DFT results

LaCu$_{2}$Si (R-3m) by DFT (LDA) → calculated band gap 0.0 eV